HSE06 predicts that FeSbTe in P2$_{1}$/c has a lattice constant a of 6.431 Å, a lattice constant b of 6.346 Å, a lattice constant c of 6.453 Å, a density of 8.499 g/cm³, a mean distance to the nearest neighbour of 2.506 Å and a β of the conventional cell of 115.1 °. In the lab, it shows a density of 7.97 g/cm³ (arsenopyrite type, 298 K, X-ray density).

r2SCAN+rVV10 predicts that Ge$_{2}$BiO$_{3}$ in C2/m has a mean distance from the Ge site to its first shell of neighbours of 1.851 Å.